First-principles data

Q: What does r2SCAN+rVV10 give for La2FeRhTe6 (P21/m) (remark: the magnetic order is undecided)?
A: The magnetic moment is 0.0 μB per atom.

In experiments on FeVO3 (phase not stated), the saturation moment per atom is 0.03 μB (4.2 K, at 11 kG, weak net moment, vibrating coil magnetometer).
Q: What does DFT (r2SCAN) give for FeVO3 (Pna21)?
A: The magnetic moment is 0.0 μB per atom.

Task: estimate the r2SCAN+rVV10 result for LaMg3As3 (P63mc).
Answer: magnetic moment 0.0 μB per atom

Q: What does r2SCAN+U give for NiZrO3 (Cmcm)?
A: The magnetic moment is 0.0 μB per atom.

Q: What does DFT (r2SCAN) give for Mg7Zn2Fe21O39N (P1)?
A: The magnetic moment is 0.9 μB per atom.

Task: estimate the DFT (r2SCAN) result for Sr6CoRuSi (P-1).
Answer: magnetic moment 0.0 μB per atom

Q: What does r2SCAN+U give for CaSmNiFeO6 (P21) (remark: 4f moments left out)?
A: The magnetic moment is 0.5 μB per atom.

Q: What does r2SCAN+U give for Ni3HfO5 (P-1)?
A: The magnetic moment is 0.0 μB per atom.

Task: estimate the r2SCAN+rVV10 result for MnAl3PS4 (P3m1).
Answer: magnetic moment 0.0 μB per atom

Q: What does r2SCAN+rVV10 give for ZnAlPO (P4/nmm)?
A: The magnetic moment is 0.0 μB per atom.

Task: estimate the DFT (r2SCAN) result for TaNS (Pmmn).
Answer: magnetic moment 0.0 μB per atom

Task: estimate the DFT (LDA) result for Ni3PdPtCu3 (P4mm) (remark: the magnetic order is undecided).
Answer: magnetic moment 0.0 μB per atom

Q: What does r2SCAN+rVV10 give for Mo2SiO7 (P2) (remark: the magnetic order is undecided)?
A: The magnetic moment is 0.0 μB per atom.

Task: estimate the DFT (r2SCAN) result for Mn2NiCuSb2 (F-43m).
Answer: magnetic moment 1.5 μB per atom

Task: estimate the DFT (r2SCAN) result for Na2RuTaO6 (P21/c).
Answer: magnetic moment 0.0 μB per atom

Task: estimate the r2SCAN+rVV10 result for Mn7As3 (C2/m).
Answer: magnetic moment 0.3 μB per atom

Task: estimate the r2SCAN+rVV10 result for Zn2O(CN2) (P4/nmm).
Answer: magnetic moment 0.0 μB per atom

Task: estimate the r2SCAN+rVV10 result for TlSn2Sb (Pmmn).
Answer: magnetic moment 0.0 μB per atom

Q: What does DFT (r2SCAN) give for FeCuC (R-3m) (remark: the magnetic order is undecided)?
A: The magnetic moment is 0.9 μB per atom.

Task: estimate the r2SCAN+rVV10 result for AlTiS3 (Cm) (remark: the magnetic order is undecided).
Answer: magnetic moment 0.0 μB per atom

Task: estimate the DFT (r2SCAN) result for Hg15Ni13O28 (P-3).
Answer: magnetic moment 0.0 μB per atom

Task: estimate the r2SCAN+U result for ZnNiCoScO5 (P3m1) (remark: the magnetic order is undecided).
Answer: magnetic moment 0.0 μB per atom

Q: What does r2SCAN+rVV10 give for Sb2SiS5 (I4mm)?
A: The magnetic moment is 0.0 μB per atom.

Q: What does hybrid DFT (HSE06) give for LaNdAcMnPO3Te (P4/nmm) (remark: 4f moments left out)?
A: The magnetic moment is 0.0 μB per atom.